Compound	Symmetry	Theory	Reflectance (450 nm) [%]	Reflectance (550 nm) [%]	Reflectance (633 nm) [%]	Reflectance (650 nm) [%]
Y4GaS3	I4/mmm	DFT-r2SCAN	33	39	44	45
MgTa4Rh5	P4/mmm	DFT-r2SCAN	52	58	56	55
ErNiGe₂	Cmcm, no. 63	DFT-r2SCAN	48	47	49	50
ScZrRhIr	F4̄3m, no. 216	DFT-r2SCAN	34	40	48	51